We ran r2SCAN on Ni2Ru3Ir6 [P-1] and found that its mean atomic volume is 13 A^3/atom.